Al6C3N2 (space group R-3m), Si_C (4-fold site), 1/12 substitution by DFT (r2SCAN) -> substitution energy E_sub 5.07 eV
Ag3PSe4 (space group Pmn21), Bi substituting for Ag (site 2 of 2), 1 in 12 by hybrid DFT (HSE06) (remark: doubtful: it includes the strain energy of another functional's geometry) -> substitution energy E_sub 0.75 eV
Cu3Au-type SnNi3, Al_Sn, 1/8 substitution by BEEF-vdW -> substitution energy E_sub -0.78 eV
SnCrO2 (space group P63/mmc), Pb_Sn, 1/8 substitution by DFT (LDA) (remark: doubtful: it includes the strain energy of another functional's geometry) -> substitution energy E_sub 0.45 eV
ZrAgYS4 (space group Imma), I_S (next to 1 Ag, 2 Y and 1 Zr), 1/16 substitution by hybrid DFT (HSE06) (remark: doubtful: it includes the strain energy of another functional's geometry) -> substitution energy E_sub 1.13 eV
YMg3Ca2 (space group P4/mmm), In_Mg (14-fold site), 1/12 substitution by hybrid DFT (HSE06) -> substitution energy E_sub -1.14 eV
GaSr3Sb3 (space group P21/c), Zn_Ga (site 1 of 2), 1/8 substitution by MACE-MPA-0 (machine-learned potential) -> substitution energy E_sub 0.00 eV
Ga3FeSr2 (space group P63/mmc), Al_Fe, 1/6 substitution by SevenNet-0 (machine-learned potential) (remark: not the ground state) -> substitution energy E_sub -1.23 eV
Mo5Si3 (space group C2/c), Au substituting for Mo (6-fold site), 1 in 20 by r2SCAN+SOC (remark: doubtful: it includes the strain energy of another functional's geometry) -> substitution energy E_sub 2.31 eV
Hf2CrN3 (space group P-3m1), Mn substituting for Cr, 1 in 8 by r2SCAN+rVV10 (remark: doubtful: it includes the strain energy of another functional's geometry) -> substitution energy E_sub 0.08 eV
Pd2TiSb (space group P4/mmm), Ge_Sb, 1/8 substitution by rMS-RPBEl (remark: doubtful: it includes the strain energy of another functional's geometry) -> substitution energy E_sub 0.11 eV
VCsP2S7 (space group C2), Sb_P, 1/6 substitution by hybrid DFT (HSE06) -> substitution energy E_sub 2.05 eV
Sn2Ru (space group I4/mcm), Sr_Ru, 1/8 substitution by MACE-MPA-0 (machine-learned potential) -> substitution energy E_sub 1.17 eV
Sc2GeSe4 (space group R3m), Br substituting for Se (site 1 of 4), 1 in 16 by DFT (r2SCAN) (remark: doubtful: it includes the strain energy of another functional's geometry) -> substitution energy E_sub 0.11 eV
Al2AgLiSe4 (space group I-42m), Hg_Ag, 1/5 substitution by vdW-DF2 -> substitution energy E_sub 1.48 eV
Co9MoWTa (space group R3m), Nb_Ta, 1/4 substitution by r2SCAN+SOC (remark: doubtful: it includes the strain energy of another functional's geometry) -> substitution energy E_sub 0.26 eV
TaLaO4 (space group Cmc21), Sc_Ta, 1/4 substitution by AM05 (remark: doubtful: it includes the strain energy of another functional's geometry) -> substitution energy E_sub 4.20 eV
SnSr2O4 (space group P42/ncm), P_O (site 2 of 3), 1/16 substitution by DFT-PBEsol -> substitution energy E_sub 6.82 eV
SnCd2O4 (space group Pbam), Cl_O (5-fold site), 1/16 substitution by hybrid DFT (HSE06) (remark: doubtful: it includes the strain energy of another functional's geometry) -> substitution energy E_sub 2.69 eV
Ga3In2As3Sb2 (space group Cm), Ge_As (site 1 of 3), 1/9 substitution by DFT (r2SCAN) (remark: doubtful) -> substitution energy E_sub 0.94 eV
Lu2SrO4 (space group I41/amd), Cl_O, 1/16 substitution by DFT-PBEsol -> substitution energy E_sub 3.79 eV
Al4Pt3Sr2Ge (space group P-4m2), In_Ge, 1/4 substitution by r2SCAN+SOC (remark: doubtful: it includes the strain energy of another functional's geometry) -> substitution energy E_sub 0.21 eV
SiC (space group C2), Ge_Si (site 2 of 3), 1/15 substitution by DFT-PBEsol (remark: doubtful: the cells may differ in a second way, such as a distortion that only some of them made, so their differences needn't come from the stated change) -> substitution energy E_sub 0.82 eV
SnMo3S4Se4 (space group P3m1), P_S (site 2 of 4), 1/12 substitution by DFT (LDA) (remark: doubtful: it includes the strain energy of another functional's geometry) -> substitution energy E_sub 1.53 eV
Al3Cu2 (space group P-3m1), Zn_Cu, 1/12 substitution by DFT-PBEsol -> substitution energy E_sub 1.10 eV
HfTiSi2O8 (space group Pm), Zr substituting for Hf, 1 in 4 by DFT-PBEsol (remark: doubtful) -> substitution energy E_sub 0.28 eV
AlZn2Sr4Si5 (space group P-6m2), Ag_Zn, 1/6 substitution by DFT-PBEsol (remark: doubtful: the cells may differ in a second way, such as a distortion that only some of them made, so their differences needn't come from the stated change) -> substitution energy E_sub 0.27 eV
4H-SnS2, Be_Sn, 1/8 substitution by SCAN+rVV10 (remark: doubtful: it includes the strain energy of another functional's geometry) -> substitution energy E_sub 0.32 eV
Zn2Ag2CaBa (space group C2/m), Mg_Ca, 1/4 substitution by vdW-DF-C09 (remark: doubtful: it includes the strain energy of another functional's geometry) -> substitution energy E_sub 0.42 eV
Mg14YSn (space group Amm2), Ag substituting for Mg (site 4 of 7), 1 in 42 by MACE-MPA-0 (machine-learned potential) -> substitution energy E_sub -0.34 eV
Sn3Au4Ba2Sb (space group C222), Ca_Ba, 1/6 substitution by rev-vdW-DF2 (remark: doubtful: it includes the strain energy of another functional's geometry) -> substitution energy E_sub 0.87 eV
SnNbS2Se2 (space group P-3m1), Fe_Sn, 1/4 substitution by r2SCAN+rVV10 (remark: doubtful: the run may have ended in a false, metastable or unconverged electronic or spin state) -> substitution energy E_sub 0.66 eV